We ran r2SCAN-D4//ωB97X-D3(BJ) on the gas-phase dissociative electron attachment e⁻ + TaCl3Br → TaCl3 + Br⁻ (remark: not checked against measurements; a ground state's spin is unsure) and found that its thermochemical threshold energy at 0 K is 0.47 eV. When monoclinic Hf₀.₅Zr₀.₅O₂, space group P21/c, with Ga on 12.5% and Ta on 12.5% of cation sites (0 GPa, Hf₁₂Zr₁₂Ga₄Ta₄O₆₄ quasirandom supercell, single configuration) is calculated with r2SCAN+rVV10, the effective coordination number of Ga is 5.3, the mean bond length of Ga is 1.989 Å, the effective coordination number of Hf is 6.6, the mean bond length of Hf is 2.120 Å, the effective coordination number of Zr is 6.5 and the mean bond length of Zr is 2.125 Å. When the reaction Ru(PhEt)(chd)* → Ru(chd)* + PhEt* on Ru(0001) precovered with 1.3 PhEt per nm² (1.59 nm² cell, PhEt: ethylbenzene, chd: 1,3-cyclohexadiene) is calculated with harmonic transition-state theory on RPBE//rev-vdW-DF2 (remark: any barrier to entering the layer is left out; the saddle is mainly another motion than the bond's breaking; may be too fast, as any rise to the separated fragments isn't counted), the log10 of the reaction probability per collision from the gas (300 °C, if the layer doesn't block it) is -27.9. We ran r2SCAN on a Ga atom (bonded to 5 O; to 4 O without the defect; 2.37 Å from the defect) at interstitial H (charge -1; as a hydroxyl; nearest metals Ga at 2.4 Å, In at 2.6 Å, Ga at 2.7 Å, Ga at 2.9 Å and Zn at 3.1 Å) in a-InGaZnO₄ obtained at a quenching rate of 3 K ps⁻¹ (remark: not checked against measurements; a learned potential made the glass; metals trap two of the electrons, and in HSE06 such forms are almost never as stable as charge +1; without the cell's charged background, about 0.2 eV higher per unit of positive charge; with the core hole its sign may differ) and found that its initial-state Ga 1s binding-energy shift (relative to its element's mean in the defect-free film) is -0.01 eV and its initial-state Ga 1s binding-energy shift (relative to the same atom without the defect) is -0.20 eV. When Al8Mo3 [C2/m] (0.2 at.% excess Al, cell with β = 101°) is calculated with r2SCAN + dilute-defect thermodynamics (remark: this method missed its lab check on diffusion in compounds; a lower path may exist), the effective activation energy at 300 °C of diffusion by the Mo antisite-vacancy pair, formation plus migration (along b) is 7.27 eV and the effective activation energy at 300 °C of diffusion by the Mo interstitial, formation plus migration (along b) is 8.05 eV. When Moᵢ in zirconia [P4₂/nmc, no. 137] is calculated with HSE06 (remark: a lower state may be missing; a charge may not be stable; this method missed its lab check on levels), the emission width at 300 K (electron capture at charge +3) is 0.60 eV. We ran binary-encounter-Bethe (BEB) theory on Hartree-Fock orbitals with an ωB97M-V threshold on gaseous SnOI (name: iodooxotin) (remark: not checked against measurements) and found that its peak total electron-impact ionization cross section is 10.3 Å² and its electron energy at the peak of the ionization cross section is 58 eV. When the reaction O-H* + O-Hf(NEtMe)3* → (O)2Hf(NEtMe)2* + HNEtMe (later ligand exchange; following O-H* + Hf(NEtMe)4 → O-Hf(NEtMe)3* + HNEtMe; the grafted Hf is bonded to one O of the surface) on a-SiO₂ with 4.1 OH/nm² (1.45 nm² supercell) is calculated with r2SCAN+rVV10 (remark: one patch of a glass that a learned potential made), the zero-point correction to the activation barrier is -0.10 eV.